Calculated properties

* Ca1 Nd2 Te4 in I4̄2d: r2SCAN+rVV10 D_calc 6.44 g/cm3, formation energy ΔE_cp relative to the most competing phases 33 meV/atom